Computed values

crystal, symmetry, functional, result
WZrO4, I41/amd, r²SCAN+U, number of electrons in occupied 4d states per Zr atom 1.6; mean energy of the filled zirconium 4d states measured from the valence band edge -4.94 eV; number of electrons in occupied 5d states per W atom 3.5; mean energy of the filled tungsten 5d states measured from the valence band edge -3.47 eV; number of electrons in occupied 2p states per O atom 4.9; mean energy of the filled oxygen 2p states measured from the valence band edge -4.05 eV
Li4VB2O6, Pnnm, r²SCAN+U, hole effective mass along [100] 39 m₀
Cu4Nb4TaSi4, I4/m, DFT (r2SCAN), Cu–Si nearest-neighbor distance 2.32 Å; Nb–Si nearest-neighbor distance 2.60 Å; Ta–Si nearest-neighbor distance 2.64 Å
NbMnO4, C2/m, r²SCAN+SOC, magnetocrystalline anisotropy K 1.27 MJ/m³; magnetocrystalline anisotropy energy 0.61 meV per magnetic atom
BaSrPdSi3, Fmmm, DFT (r2SCAN), bulk modulus K 66 GPa
C17H12Cl2N2O2Pb, P-1, r²SCAN+rVV10, bulk modulus K 14 GPa
Mn2NiN2, C2/m, DFT (r2SCAN), formation energy -0.3 eV atom⁻¹
tin(II) sulfate (SnSO4), Pnma, r²SCAN+rVV10, average electron effective mass 0.88 m₀
MnBaF6, R-3m, r²SCAN+U, band-gap shift per unit pressure 2.9 meV/GPa; calculated band gap volume deformation potential -0.17 eV; calculated hydrostatic deformation potential of the lowest direct gap (dE/d ln V) -0.47 eV; fractional change in magnetic moment per fractional change in volume 0.07; hydrostatic bulk modulus 59.4 GPa
Pd5Au2Zn, I4/mmm, DFT (r2SCAN), formation energy -0.2 eV atom⁻¹
BiSe2, C2/m, GW (G₀W₀@r²SCAN), calculated band gap 1.2 eV
In2CuMg6, P-62m, DFT (r2SCAN), "CIE L* 92; a* coordinate in CIELAB color space 1; CIELAB b* (+ yellow, − blue) 0.00; C* (CIELAB color) 1"